Computed values

| compound | case | method | remark | r‡(C–C), breaking bond [Å] | magnitude of the imaginary vibrational wavenumber at the saddle point, slab kept rigid [cm⁻¹] | net adsorbate charge at the transition state from Bader analysis [e] | ΔZPE‡ (forward) [eV] |
|---|---|---|---|---|---|---|---|
| scission of surface-bound CHCC into surface-bound CH and C2 on the Co/Si termination of CoSi(100) | - | rev-vdW-DF2 | - | 2.05 | 517 | -2.71 | -0.08 |
| elementary step CH3C(CH)CH2* + * → CH3CCH* + CH2* on Cu(111) | - | rev-vdW-DF2 | - | 2.28 | 244 | -0.80 | -0.10 |
| elementary step CCHCH2CCCHCHC* + * → CHCCCH2CHC* + CHC* on Rh(211) | - | rev-vdW-DF2 | - | 1.96 | 558 | -1.17 | -0.08 |
| surface reaction CH2C(C)CH(ads) → CH2CC(ads) + CH(ads) on CN-covered Ru(0001) (3.9 CN per nm²) | lateral cell area: 1.02 nm² | rev-vdW-DF2 | - | 1.87 | 416 | -0.76 | -0.07 |
| C2H5* → CH3* + CH2* step on the Ni-terminated (100) facet of δ-Ni2Si, indexed with b < a < c | - | rev-vdW-DF2 | - | 2.12 | 358 | -0.70 | -0.08 |
| reaction cyclo[CCHCHCHCH]* → CHCHCHCHC* on Si-terminated ZrSi2(021) (axes c < a < b) | - | rev-vdW-DF2 | - | 2.09 | 308 | -1.77 | -0.14 |
| elementary step CCHCH(C)O* + * → CCHO* + CHC* on Ir(211) | - | rev-vdW-DF2 | - | 2.00 | 518 | -1.07 | -0.10 |
| elementary step CH3CH* + * → CH3* + CH* on Mo(110) | - | rev-vdW-DF2 | - | 2.08 | 479 | -0.93 | -0.07 |
| CCHCHCHC* → CHCHCHC* + C* on Ru/Si-terminated RuSi(110) (CsCl structure) | - | rev-vdW-DF2 | - | 2.41 | 109 | -2.26 | -0.05 |
| reaction CH3C* → CH3* + C* on Si-terminated TiSi(210) (axes b < c < a) | - | rev-vdW-DF2 | - | 2.45 | 234 | -1.84 | -0.09 |
| breakdown of CHCHCH already adsorbed on Al-terminated θ-CuAl2(001) into co-products C2H2* and CH* | - | rev-vdW-DF2 | a much lower path may exist | 2.13 | 336 | -3.29 | -0.10 |
| elementary step CHCHC* + * → CHC* + CH* on Si-terminated NiSi2(111) | - | rev-vdW-DF2 | a much lower path may exist | 2.31 | 342 | -3.20 | -0.12 |
| C2H4* → 2 CH2* on Al/Rh-terminated RhAl(110) | - | rev-vdW-DF2 | - | 2.10 | 488 | -0.98 | -0.14 |
| ring-opening step cyclo[CCCHCHCH]* → CCHCHCHC* on the Al-terminated Al3Ta(110) surface | - | rev-vdW-DF2 | - | 2.07 | 355 | -3.07 | -0.05 |
| reaction cyclo[C(CHC)CCCHCH]* → cyclo[CCCCHCH]* + CHC* on Al-terminated RuAl(100) | - | rev-vdW-DF2 | - | 2.37 | 141 | -4.61 | -0.08 |
| the reaction C2H6* → 2 CH3* on Al-terminated γ-TiAl(110) | - | rev-vdW-DF2 | - | 2.25 | 604 | -0.50 | -0.14 |